1. vacuum-separated Hf0.5Zr0.5O2 (101) slab containing 8 cation planes and constructed from the non-centrosymmetric orthorhombic structure (space group Pca2_1), P ∥ c, alternating Hf/Zr planes, 1 H2O(ads) per face and 1 H⁺ moved (P+ face → P− face) per 37 Å²: HSE06 on r²SCAN+rVV10 geometries (remark: not checked against measurements; the bare film is only metastable) cumulative H2O adsorption energy per cell on the initially bare film (negative if energetically favoured) -4.361 eV